Simulation summary

| formula | space group | case | method | remark | specific surface energy [J m-2] |
|---|---|---|---|---|---|
| CrFe2(001) surface | Fmmm, no. 69 | 11.8 Å film | PET-OMat-S (machine-learned potential) | not the ground state | 2.55 |